With GGA-PBEsol, we obtain for a sheet of Hf2Sn2Te3SSe4 (remark: doubtful: it includes the strain energy of another functional's geometry) an energy of mixing from HfSnS2Se2 and HfSnTe2Se2 as such sheets of 2.867 meV/atom.